Computed values

HSE06-D3//r²SCAN+rVV10 run on Si(OEt)4 adsorbed on Si(111), with one H on each top Si atom, coverage 0.87 per nm², intact (remark: not checked against measurements) finished: binding energy to the surface (negative if bound) = -0.72 eV
rev-vdW-DF2//r²SCAN+rVV10 run on SiH2Me2 adsorbed on α-cristobalite SiO2(101) with 4.9 single silanols per nm², coverage 0.61 per nm², intact (remark: the same calculation in r2SCAN+rVV10 missed its lab check) finished: binding energy to the surface (negative if bound) = -0.35 eV
HSE06-D3//r²SCAN+rVV10 run on TiCl4 on hydroxylated m-ZrO2(-111) (2.3 terminal OH, 2.3 bridging OH, 2.3 H2O per nm²), coverage 0.75 per nm², intact (remark: not checked against measurements; partly dissociated, with a bond stretched by over 18%; a bond of the surface opens) finished: binding energy to the surface (negative if bound) = -2.74 eV
RPA+rSE@PBEsol//r²SCAN+rVV10 run on AlMe3 adsorbed on bare Ge(100), with buckled dimers (p(2×2)), coverage 0.78 per nm², intact (remark: not checked against measurements; counts from the monomer, though the vapour can be largely dimers; at best metastable, as a reacted form is lower in r2SCAN+rVV10) finished: binding energy to the surface (negative if bound) = -0.66 eV
RPBE-D3//r²SCAN+rVV10 run on tBuCOOH adsorbed on amorphous Si3N4 with 4.3 NH2 and 4.3 NH per nm², coverage 0.86 per nm², intact (remark: not checked against measurements; one small patch, and a learned potential made the glass; the surface is metastable, as it has a lower form) finished: binding energy to the surface (negative if bound) = -1.00 eV
RPBE//rev-vdW-DF2 run on cyclo[C(CHCH2)CHCHCHCHCH] adsorbed on Ru(10-11) (remark: the same calculation in rev-vdW-DF2 missed its lab check) finished: ΔE_ads (negative for stable adsorption) = -1.72 eV, E_f (vs. CH4(g), H2(g)) = 8.09 eV
rev-vdW-DF2//r²SCAN+rVV10 run on hexafluorobutadiene adsorbed on bare α-Al2O3(0001), coverage 0.73 per nm², intact (remark: not checked against measurements) finished: binding energy to the surface (negative if bound) = -1.07 eV
r²SCAN+rVV10//rev-vdW-DF2 run on Mo(110) with adsorbed CH3CHCHC(CH3)O (remark: the same calculation in rev-vdW-DF2 missed its lab check) finished: ΔE_ads (negative for stable adsorption) = -3.42 eV, formation energy relative to CH4(g), H2O(g) and H2(g) = 2.66 eV
RPA@PBEsol//r²SCAN+rVV10 run on SiMe3Cl adsorbed on bare anatase TiO2(101), coverage 0.86 per nm², intact (remark: not checked against measurements; at best metastable, as a reacted form is lower in r2SCAN+rVV10) finished: binding energy to the surface (negative if bound) = -0.58 eV
r²SCAN+rVV10 run on AlMe2F adsorbed on bare Cu(111), coverage 1.14 per nm², intact (remark: this method missed its lab check; counts from the monomer, though the vapour can be largely dimers) finished: binding energy to the surface (negative if bound) = -1.06 eV
rev-vdW-DF2//r²SCAN+rVV10 run on GaMe3 adsorbed on amorphous InGaZnO4 with 6.9 OH per nm², coverage 0.86 per nm², intact (remark: not checked against measurements; one small patch, and a learned potential made the glass; the surface is metastable, as it has a lower form; at best metastable, as a reacted form is lower in r2SCAN+rVV10) finished: binding energy to the surface (negative if bound) = -1.05 eV
vdW-DF2 run on ZrCl4 adsorbate on the clean (111) surface of aluminum, coverage 0.91 per nm², intact (remark: the same calculation in r2SCAN+rVV10 missed its lab check) finished: binding energy to the surface (negative if bound) = -0.62 eV
RPBE run on CF on clean NiSi(010) (Pnma setting, b the shortest axis), coverage 0.89 per nm², intact (remark: not checked against measurements; the thin slab distorts; the surface is metastable, as it has a lower form; a bond of the surface opens) finished: binding energy to the surface (negative if bound) = -3.75 eV
RPBE-D3//r²SCAN+rVV10 run on PH3 on H-terminated Si0.5Ge0.5(100)-(2×1), with one H per dimer atom, coverage 0.82 per nm², intact (remark: not checked against measurements; one random arrangement of the alloy) finished: binding energy to the surface (negative if bound) = -0.20 eV
HSE06-D3//r²SCAN+rVV10 run on MeSH adsorbed on fluorinated monoclinic HfO2(-111), with 18.3 F per nm², coverage 0.76 per nm², intact (remark: not checked against measurements; the surface is metastable, as it has a lower form; a bond of the surface opens) finished: binding energy to the surface (negative if bound) = -0.97 eV
RPBE//rev-vdW-DF2 run on CH3CHCH2 adsorbed on Si-terminated CoSi2(111) (remark: the same calculation in rev-vdW-DF2 missed its lab check) finished: ΔE_ads (negative for stable adsorption) = 0.20 eV, E_f (vs. CH4(g), H2(g)) = 3.24 eV
RPBE-D3//r²SCAN+rVV10 run on HCl on clean GaP(110), coverage 0.80 per nm², intact (remark: the same calculation in r2SCAN+rVV10 missed its lab check; at best metastable, as a reacted form is lower in r2SCAN+rVV10) finished: binding energy to the surface (negative if bound) = -0.24 eV
RPBE//rev-vdW-DF2 run on atomic Cl adsorbed on Al-terminated θ-CuAl2(001) precovered with 4.1 CH3 per nm², 1.46 nm² cell (remark: the same calculation in rev-vdW-DF2 missed its lab check on clean surfaces; the surface itself rearranges) finished: ΔE_ads (negative for stable adsorption) = -3.55 eV, change in E_ads with respect to the pristine surface (positive = less strongly bound) = 0.03 eV
RPBE//rev-vdW-DF2 run on CH3CH2OH adsorbed on Ir(111) precovered with 11.6 F per nm², 1.03 nm² cell (remark: the same calculation in rev-vdW-DF2 missed its lab check on clean surfaces) finished: ΔE_ads (negative for stable adsorption) = -0.83 eV, change in E_ads with respect to the pristine surface (positive = less strongly bound) = -0.87 eV
r²SCAN+rVV10//rev-vdW-DF2 run on AlH2Br adsorbed on Al-terminated Al3Ti(110) (remark: the same calculation in rev-vdW-DF2 missed its lab check) finished: ΔE_ads (negative for stable adsorption) = -2.20 eV, E_form (ref. Al(s), HBr(g), H2(g)) = -2.30 eV
vdW-DF2 run on 1,3-dimethylimidazol-2-ylidene adsorbed on bare β-Mo2N(001), coverage 0.69 per nm², intact (remark: the same calculation in r2SCAN+rVV10 missed its lab check; the surface is metastable, as it has a lower form) finished: binding energy to the surface (negative if bound) = -1.69 eV
RPBE-D3//r²SCAN+rVV10 run on TiBr4(ads) on freestanding ML-MoS2, coverage 0.72 per nm², intact (remark: not checked against measurements) finished: binding energy to the surface (negative if bound) = -0.57 eV
rev-vdW-DF2//r²SCAN+rVV10 run on Mo(CO)6 adsorption on fluorinated β-Ga2O3(010) (2.9 F_t and 8.7 F_br per nm²), coverage 0.73 per nm², intact (remark: not checked against measurements; the surface is metastable, as it has a lower form) finished: binding energy to the surface (negative if bound) = -0.72 eV